DFT results

anatase TiO2 (I41/amd), vanadium (V, which isn't a vacancy) on Ti's site, charge 0, spin 1/2, about Cs symmetry, nucleus: Ti with 6 O at 1.90 to 1.99 Å, 3.77 Å from the atom with the most spin, mean of 2 alike / hybrid DFT (HSE06) (remark: not checked against measurements) / ⁴⁷Ti quadrupolar coupling constant: 6.75 MHz / electric field gradient asymmetry parameter: 0.70